Compound, Case, Functional, Remark, Quadrupole coupling C_Q of ¹⁷O [MHz], Field-gradient asymmetry η
amorphous InGaZnO4, "O atom (bonded to 2 In and 1 Ga; 3.94 Å from the defect) at an O vacancy (charge 0; the missing O was bonded to 2 In and 1 Zn; nearest metals In at 1.8 Å, In at 1.8 Å, Zn at 2.9 Å, Zn at 3.4 Å and Ga at 3.6 Å)", r2SCAN, such values missed their lab check; a learned potential made the glass, 5.27, 0.39